otherwise H-passivated Si(001)-(2×1) surface, band of the symmetric C-H stretch of CH3 bonded to Ge (one mode per cell) at the reacting site after the step SiH3CH3(g) → SiH3* + CH3* (at the two atoms of one dimer (bare Ge and bare Ge)), computational cell 2.4 nm² in area
functional: r2SCAN+rVV10
remark: the product may have lower forms
band position (harmonic approximation): 3028 cm⁻¹
anharmonic wavenumber estimated from a Morse potential: 2899 cm⁻¹
harmonic frequency with H replaced by D: 2169 cm⁻¹

Ta(HCl)(NH$_2$)Cl$_2$* → Ta(NH$_2$)Cl$_2$* + HCl* on the N-terminated ε-TaN(10-11) surface
functional: harmonic transition-state theory on RPBE//rev-vdW-DF2
remark: a reactant or product has no intact minimum
decadic logarithm of the forward rate coefficient in s⁻¹ at 200 °C: 12.1
decadic logarithm of the forward rate coefficient in s⁻¹ at 300 °C: 12.3
decadic logarithm of the forward rate coefficient in s⁻¹ at 400 °C: 12.4

bare Ru(0001), C atom (in C9H9O3Ru; bonded to 3 C and Ru, and to Ru of the surface) of the adsorbed product of the step Ru(dmbd)(CO)3 → C9H9O3Ru* + H* (Ru(dmbd)(CO)3 dissociates at a C-H bond of one of the diene's methyls; dmbd = 2,3-dimethylbutadiene), coverage 0.99 per nm²
functional: RPBE ΔSCF on r2SCAN+rVV10 geometries
remark: its lab check passed, but had no case like this; the product may have lower forms
E$_B$(C 1s) (E$_F$ = 0, calibrated to one experimental line): 285.02 eV

α-cristobalite SiO$_2$(101) with 4.9 ≡Si-OH per nm² (one OH per surface Si bearing it), etch step (*O)2SiF2 + HCl(g) → (*O)SiClF2 + *OH (HCl breaking the Si-O back bond; once the site has reacted with 1 HF), periodic surface cell, 1.63 nm² in area
functional: RPBE//r2SCAN+rVV10
remark: not checked against measurements
E$_{ads}$ of the reactant prior to reaction (more negative = stronger binding): -0.17 eV
E(product) − E(separated reactants): 0.63 eV
energy change of reaction from isolated reactants to product, best site found: 0.22 eV

molecular O$_2$ interstitial defect in amorphous InGaO (In/Ga = 1/2), adjacent to a void, where the charge 0 state is a triplet O$_2$ molecule with no metal bound to either O, Fermi energy at the conduction band edge, relative to gaseous O$_2$
functional: HSE06 (relaxed in HSE06)
remark: a learned potential made the glass; not checked against measurements, and a related check on crystals missed; without dispersion; one site in one model
defect formation energy, q = 0: 1.28 eV

bare Cu(111), RuO4 adsorbed on a full inhibitor layer of hexanethiol (bound by HexSH → C6H13S* + ½ H2; 6.1 per nm²), less one molecule per cell,, 1.48 nm² cell, gas at 10 Pa
functional: transition-state theory on optB88-vdW//r2SCAN+rVV10
remark: not checked against measurements; with estimated vibrations
log₁₀ of the equilibrium fractional surface coverage of the undissociated molecule at 250 °C, reactions excluded: 0.0

gas-phase reaction Sn(NMe2)2 → Sn(NMe2) + NMe2
functional: ωB97M(2)//PBE0-D3(BJ)
remark: not checked against measurements
DH_298 (bond dissociation enthalpy): 256.1 kJ/mol

monoclinic zirconia (No. 14), O$_{i}$, charge -1, spin 1/2, about C1 symmetry, nucleus: Zr with 8 O at 2.07 to 2.36 Å, 2.21 Å from the atom with the most spin
functional: PBEsol on HSE06 geometries
remark: this charge is never the stable one
⁹¹Zr nuclear quadrupole coupling constant (NQCC): 15.6 MHz
atomic spin population (Voronoi partitioning): -0.010 electrons

amorphous hydrogenated silicon with 10 at.% hydrogen content (simulated as H$_{12}$Si$_{108}$), reaction Si-H + H2 → Si-H + H2 of one molecule with one Si-H bond, at one 1.5 Å bond picked for a low transition state, with the attacked Si bonded to 1 H and 3 Si, and the leaving H to 1 Si
functional: r2SCAN+rVV10
remark: barely checked against measurements; a learned potential made the glass; other bonds change too; some cells of the glass have a lower form; probably about 0.2 eV too low, to judge by coupled cluster on molecules; the highest of 2 saddles; a higher saddle may lie on the way
relative TS energy ΔE$_{TS}$ (w.r.t. the gas-phase reactant and guest-free glass): 1.98 eV

wurtzite AlN with Ca on 4.17% of the cation sites and Si on 4.17% of the cation sites, stress-free, one quasi-random Al44Ca2Si2N48 cell
functional: r2SCAN+rVV10
mean BEC of Al perpendicular to c: 2.54 e
mean transverse (Born) effective charge Z*$_T$ of Al for displacement and polarization along c: 2.69 e
mean BEC of Ca perpendicular to c: 2.16 e
mean transverse (Born) effective charge Z*$_T$ of Ca for displacement and polarization along c: 2.22 e
mean BEC of Si perpendicular to c: 3.07 e
mean transverse (Born) effective charge Z*$_T$ of Si for displacement and polarization along c: 3.20 e

gas-phase conversion of BBr$_3$ to BBr$_2$SiH$_3$ via silylation by Si$_2$H$_6$ with release of SiH$_3$Br
functional: ωB97X-D3(BJ)
distance between the newly bonded B and Si atoms in the first product: 2.01 Å
MBO(B–Si) for the new bond in the first product: 0.97
partial atomic charge (Hirshfeld) on B in product 1: 0.03 e
length of the newly formed Si–Br bond in the second product: 2.21 Å
Mayer bond order of the new Si-Br bond in the second product: 1.13
Hirshfeld charge at the Si center of the second product: 0.31 e

loss of one H atom from adsorbed CH$_3$CH$_2$CH$_2$ to the surface, forming CH$_3$CHCH$_2$* and H*, on Si-terminated NiSi$_2$(111)
functional: harmonic transition-state theory on rev-vdW-DF2
remark: this method missed its lab check on barriers
decadic logarithm of the forward rate coefficient in s⁻¹ at 200 °C: -2.0
decadic logarithm of the forward rate coefficient in s⁻¹ at 300 °C: 0.5
decadic logarithm of the forward rate coefficient in s⁻¹ at 400 °C: 2.4
lg(k$_{rev}$/s⁻¹) at 300 °C, site-normalised, unit coverages: 5.2

isolated slab of 4 cation layers cleaved from bulk rutile TiO$_2$ (P42/mnm) along the (110) plane, 2×1 cell, with 1 × (O replaced by 2 F) on each face per 38 Å² cell
functional: r2SCAN+rVV10
remark: not checked against measurements
avg. bond length of surface F (bound to 1 cation): 1.75 Å
average Bader charge of surface F bonded to 1 cation: -0.58 e
average metal–fluorine bond distance for surface F bonded to 2 cations: 1.98 Å
avg. Bader charge of surface F (CN = 2): -0.71 e
average metal–oxygen bond distance for surface O bonded to 2 cations: 1.81 Å
avg. Bader charge of surface O (CN = 2): -0.98 e

pristine Ir(111), Cr atom (in C4CrO4; bonded to 4 C, and to 3 Ir of the surface) of reacted Cr(CO)6 (split into C4CrO4 (on Ir) and 2 × CO (on Ir)), adsorbed at an areal density of 0.98/nm²
functional: r2SCAN+rVV10
remark: other products may be lower
smallest bond length d(Cr–C): 1.85 Å
longest Cr–C bond: 2.00 Å
closest Cr–Ir contact distance to the surface: 2.47 Å
maximum bond length r$_{max}$(Cr–Ir_surf): 2.80 Å
height above the topmost non-hydrogen atom of the adsorbate-free surface: 2.1 Å

C–Re pair (neutral atoms, isolated), energetically most favorable electronic state identified
functional: scalar-relativistic r2SCAN
HOMO eigenvalue at an interatomic distance of 0.2 Å: -3.13 eV
HOMO eigenvalue at an interatomic distance of 0.25 Å: -3.13 eV
HOMO eigenvalue at an interatomic distance of 0.3 Å: -3.16 eV
HOMO eigenvalue at an interatomic distance of 0.35 Å: -3.29 eV
HOMO eigenvalue at an interatomic distance of 0.4 Å: -3.47 eV
HOMO eigenvalue at an interatomic distance of 0.45 Å: -3.59 eV

Sr-deficient perovskite SrTiO$_3$ with 1 Sr-site vacancy and 2 Sr-site Gd per 8 f.u., lowest arrangement found, stress-free, space group Pmm2, pseudocubic axes a ≤ b ≤ c
functional: DFT (LDA)
remark: not checked against measurements
length of lattice vector a: 3.810 Å
lattice constant b: 3.810 Å
cell length c: 3.902 Å
formula unit volume V$_{fu}$: 56.65 Å3
mean bridging-anion bond angle between neighbouring octahedra: 162.0 deg

zircon-type hafnium silicate, Si$_{Hf}$, charge -2, C1 symmetry, atom: the defect's Si, with 3 O as neighbours
functional: HSE06 at r2SCAN's lattice
Einstein frequency along the stiffest axis (all other atoms fixed): 317 cm⁻¹

BCl$_3$ on bare beta-Ga$_2$O$_3$(010), adsorbed without dissociation, 0.73/nm²
functional: HSE06-D3//r2SCAN+rVV10
remark: not checked against measurements; the surface is metastable, as it has a lower form; at best metastable, as a reacted form is lower in r2SCAN+rVV10
E$_{slab}$+ads − E$_{slab}$ − E$_{ads}$,free: -2.47 eV

gas-phase dissociative ionization e⁻ + CH3CF=CH2 → CH2=CF⁺ + CH3 + 2 e⁻, parent molecule: 2-fluoropropene
functional: ωB97M-V//ωB97X-D3(BJ)
thermochemical threshold at 0 K: 13.22 eV

cubic ruthenium aluminide (No. 221), Zn diffusion by exchange with a vacancy, substitutional on the Ru site, paired with a Ru vacancy, chemical potentials limited by the elemental phases or spontaneous vacancy formation, competing compounds neglected
functional: RPBE on r2SCAN geometries
remark: the same calculation in r2SCAN missed its lab check; an upper bound; diffusion in real samples may be far faster
Ru-rich activation energy for diffusion via equilibrium vacancies: 3.63 eV
Al-rich activation energy for diffusion via equilibrium vacancies: 2.36 eV

gaseous AlCl2(dmae), name: dichloro(2-dimethylaminoethoxo)aluminium
functional: ωB97X-D3(BJ)
largest angle subtended at Al by Cl and N: 108 deg
smallest angle between Al–Cl and Al–O bonds at the same Al atom: 117 deg
largest angle subtended at Al by Cl and O: 119 deg
N–Al–O interatomic angle: 90 deg

dissociative ionization of gaseous Si(SiH$_3$)F by electron impact to give SiF + SiH$_3$⁺ + 2 e⁻
functional: CCSD(T)//ωB97X-D3(BJ)
remark: not checked against measurements
thermochemical threshold at 0 K: 10.48 eV

Al–Cd pair (neutral atoms, isolated), lowest electronic state found, relative to the separated-atom limit
functional: scalar-relativistic ωB97M-V
remark: not checked against measurements
V(r = 1.1 Å): 67.42 eV
V(r = 1.2 Å): 44.10 eV
V(r = 1.3 Å): 29.61 eV
V(r = 1.4 Å): 20.31 eV
V(r = 1.5 Å): 14.02 eV
V(r = 1.6 Å): 9.733 eV

pseudomorphic Cu film on Ni(110)
functional: r2SCAN+rVV10
remark: this method missed its lab check on wetting
formation energy per atom of monolayer 3 relative to the unstrained bulk metal: -0.01 eV